| Formula | Symmetry | System | Theory | Remark | Highest optical phonon frequency at Γ [1/cm] |
|---|---|---|---|---|---|
| AlNi | R-3m, rhombohedral | - | GGA-PBEsol | without LO-TO splitting | 355 |
| LuPd | Cmcm, orthorhombic | lattice parameters set to YPd values | PET-MAD-S 1.6 (machine-learned potential) | without LO-TO splitting | 129 |
| Si5Sn | P3m1 | - | GFN1-xTB (tight binding) | without LO-TO splitting | 467 |
| ordered MgS0.25Se0.5Te0.25 | Pmm2, orthorhombic | - | r2SCAN meta-GGA | without LO-TO splitting | 347 |